Simulation summary

Compound & Functional & Remark & Formation energy of the Mo vacancy [eV] & Formation energy of the Mo self-interstitial [eV] \\
\hline
volume self-diffusion in molybdenum & RPBE & the same calculation in r2SCAN missed its lab check & 2.76 & 7.41 \\